Calculated properties

Crystal	Case	Theory	Closest yttrium–oxygen distance, charge state +3 [Å]	Displacement of Y from the lattice site in charge state +3 [Å]	Closest yttrium–oxygen distance, charge state 0 [Å]	Displacement of Y from the lattice site in charge state 0 [Å]	Closest yttrium–oxygen distance, charge state -1 [Å]	Displacement of Y from the lattice site in charge state -1 [Å]
sinoite (disilicon dinitride oxide)	yttrium dopant on a silicon site (Y<sub>Si</sub>)	r²SCAN	2.09	2.48	2.04	0.88	2.05	0.40